First-principles data

[PBEsol + dilute-defect thermodynamics] IrSi in Pnma, 0.2 at.% excess Si (remark: the same calculation in r2SCAN missed its lab check on diffusion in compounds; the perfect crystal would probably distort at 0 K; a lower path may exist; the crystal distorts easily, so it may depend on the cell; may not be converged with the cell's size): effective activation energy for Si interstitial-mediated diffusion along the a axis at 300 °C (formation + migration) = 2.72 eV